{"compound": "beta-Mn2V2O7", "space_group": "C2/m", "system": "-0.8% biaxial strain in the (001) plane", "method": "PBEsol", "remark": "doubtful: it relaxed to a cell whose proportions differ from the given one's by over 8%; without LO-TO splitting", "highest zone-center phonon frequency [cm-1]": 757}
{"compound": "aluminum monophosphide", "space_group": "P63/mmc", "method": "HSE06", "remark": "without LO-TO splitting", "highest zone-center phonon frequency [cm-1]": 481}
{"compound": "HgSeSn", "space_group": "P3m1", "method": "r2SCAN", "remark": "without LO-TO splitting", "highest zone-center phonon frequency [cm-1]": 154}
{"compound": "CaGe2S3", "space_group": "I4/mmm", "method": "PBEsol", "remark": "without LO-TO splitting", "highest zone-center phonon frequency [cm-1]": 294}
{"compound": "CoMo3Rh4", "space_group": "Cmm2", "method": "MACE-MPA-0 (machine-learned potential)", "remark": "without LO-TO splitting", "highest zone-center phonon frequency [cm-1]": 177}
{"compound": "Mo2Se8TaTi", "space_group": "P-6m2", "method": "GFN1-xTB (tight binding)", "remark": "doubtful: it relaxed to a cell whose proportions differ from the given one's by over 8%; without LO-TO splitting", "highest zone-center phonon frequency [cm-1]": 284}
{"compound": "CuLiRbSe2", "space_group": "I-4m2", "method": "SevenNet-0 (machine-learned potential)", "remark": "without LO-TO splitting", "highest zone-center phonon frequency [cm-1]": 343}
{"compound": "Au3Cu4Rh", "space_group": "I4/mmm", "method": "PBEsol", "remark": "without LO-TO splitting", "highest zone-center phonon frequency [cm-1]": 224}